First-principles data

celestine (strontium sulphate)
functional: MACE-MPA-0 (machine-learned potential)
E_form: -2.40 eV/atom
expt.: formation enthalpy -345.3 kcal/mol (celestite, 298 K)

wurtzite beryllia
functional: GGA-PBEsol
calculated band gap Eg: 7.47 eV
expt.: band gap 10.6 eV